- Ge1 S4 Zn3 [Pmm2]: HSE06 hybrid DFT E_form -0.65 eV/atom
- Se6 Te1 Zn7 [R3m]: DFT (PBEsol) E_form -0.61 eV/atom
- CaIrSn2 [Cmcm]: r2SCAN meta-GGA E_form -0.64 eV/atom
- VMnIrNi [Pmmm]: RPA@PBEsol (remark: doubtful: it includes the strain energy of another functional's geometry) E_form -0.31 eV/atom
- MgSnH6 [P312]: r2SCAN meta-GGA E_form 0.17 eV/atom
- Co4 Ni3 Pt3 [P3m1]: r2SCAN+rVV10 E_form 0.03 eV/atom
- C1 Si1 Sn1 Ta1 [Pmm2]: MACE-MPA-0 (machine-learned potential) E_form 0.64 eV/atom
- Al1 Cu4 Mg3 [I4/mmm]: PET-MAD-S 1.6 (machine-learned potential) E_form -0.14 eV/atom